{"formula": "Ba2AuSe", "sg": "Pmmn", "case": "(010) slab, 13.1-Å-thick slab", "xc": "LDA", "work function [eV]": 2.16}
{"formula": "orthorhombic CrB", "case": "(100) slab, 4.3-Å-thick slab", "xc": "HISS", "work function [eV]": 3.97, "experiment": "CrB (Cmcm): work function 3.03 eV (298 K)"}
{"formula": "Ba3Ga2", "sg": "C2/c", "case": "(110) slab, 12.3-Å-thick slab", "xc": "optPBE-vdW", "work function [eV]": 2.57}
{"formula": "Cu2Al", "case": "(001) film, about 11 Å thick", "xc": "HISS", "work function [eV]": 4.43}
{"formula": "Mg2ScZn", "sg": "I4/mmm", "case": "(100) slab, 9.0-Å-thick slab", "xc": "SOGGA", "work function [eV]": 3.65}
{"formula": "Sc5Sb4Se", "sg": "Immm", "case": "(001) slab, 10.1-Å-thick slab", "xc": "LDA", "work function [eV]": 4.26}
{"formula": "CoGa3", "sg": "P42/mnm", "case": "(100) slab, 6.2-Å-thick slab", "xc": "PBEsol", "work function [eV]": 4.33}
{"formula": "W2MoVO8", "case": "(010)-oriented film, slab thickness of about 10 Å, surface indexed in the ordered cell", "xc": "r2SCAN", "remark": "doubtful", "work function [eV]": 5.01}
{"formula": "TaPtSe3Te", "sg": "Cm", "case": "2D sheet, 3-layer", "xc": "r²SCAN+SOC", "remark": "doubtful", "work function [eV]": 4.34}
{"formula": "ScAsTe", "sg": "Pnma", "case": "(010) slab, 3.9-Å-thick slab", "xc": "WC", "work function [eV]": 4.76}
{"formula": "Ti2FeAl3", "sg": "P63/mmc", "case": "(10-10) slab, 8.7-Å-thick slab", "xc": "PBEsol", "work function [eV]": 4.00}
{"formula": "Ti2VSi2Ge", "sg": "Cmmm", "case": "(010) surface, 8.6 Å film", "xc": "optB88-vdW", "work function [eV]": 3.72}